T-phase (P42/nmc) HfO2 (101) film with 6 layers of metal ions and vacuum on both sides, bare slab, Al-doped in the central layers, 2 Hf replaced and 1 O removed per 45 Å² cell, indexed to a 3.6 × 3.6 × 5.2 Å cell by one-shot HSE06 on r2SCAN+rVV10 orbitals and geometries (remark: not checked against measurements; the doped film is only metastable) -> dopant solution energy with corundum Al2O3 and monoclinic HfO2 as reservoirs 1.060 eV per Al
T-phase (P42/nmc) ZrO2 (101) film with 6 layers of metal ions and vacuum on both sides, indexed on a 3.6 × 3.6 × 5.2 Å cell, bare, doped with 1 Al for Zr and 1 interstitial H per 45 Å² cell, dopants in the outermost cation layer by PBEsol on r2SCAN+rVV10 geometries (remark: not checked against measurements) -> Al solution energy with α-Al2O3 and H2O as reactants and monoclinic ZrO2 as product -0.266 eV per Al, E_vac offset change vs. undoped film (dopant-side face − far face) -0.46 eV